Simulation summary

* Hg2InAlF4 in P1: HISS calculated Eg (direct) 0.839 eV